r²SCAN gives Ba8Sr6Ir (space group R-3, rhombohedral) an elastic modulus c15 of 3.0 GPa.
r²SCAN predicts that KPaVO5 (space group C2/c, monoclinic) has an E_form of -3.06 eV/atom.
r²SCAN predicts that MnNi2 (space group Cmcm, orthorhombic) has an E_form of -0.16 eV/atom.
r²SCAN gives Sc4Ni2PtCu (space group R-3m, rhombohedral) an ε″ (interband, 0.5 eV) of 98, an ε″ (interband, 0.75 eV) of 31, an ε″ (interband, 1 eV) of 18, an ε″ (interband, 1.25 eV) of 13, an ε″ (interband, 1.5 eV) of 9.5 and an ε″ (interband, 2 eV) of 7.0.
r²SCAN predicts that LaY4Mg5 (space group P4/mmm, tetragonal) has a calculated electronic band gap of 0.00 eV.
r²SCAN gives RbNa(O2)2 (space group P-1) a net magnetization of 0.33 μB/atom.
r²SCAN predicts that Ca2ZnAl7 (space group P-4m2, tetragonal) has a C_abs/V of a small sphere in water (400–700 nm) of 7.9 μm²/μm³ and a C_abs/V of a small sphere in water (700–1350 nm) of 4.7 μm²/μm³.
r2SCAN+rVV10 gives AgBiP2Se6 (space group R-3, rhombohedral) a hole eff. mass (ab plane) of 2.6 mₑ and a hole eff. mass (c direction) of 1.3 mₑ.
r²SCAN predicts that Hf5Ga2Sb (space group I4/mcm, tetragonal) has an electronic density of states N(EF) with SO coupling of 0.88 per eV per atom.
r²SCAN gives SrLaSn (space group P6_3/mmc, hexagonal) an average net Bader charge per Sr atom of 1.12 e, an average net Bader charge per La atom of 1.06 e and an average net Bader charge per Sn atom of -2.17 e.
r2SCAN+rVV10 gives Rb2LiVS4 (space group Fddd, orthorhombic) an average QTAIM atomic volume of Rb of 28.4 Å3, an average QTAIM atomic volume of Li of 3.4 Å3, an average QTAIM atomic volume of V of 9.6 Å3 and an average QTAIM atomic volume of S of 36.8 Å3.
r2SCAN+U predicts that Ba2LaCo2TaO8 (space group P2/m, monoclinic) has a hole effective mass along the a axis of 0.88 mₑ and a hole mass along the b-axis of 1.0 mₑ.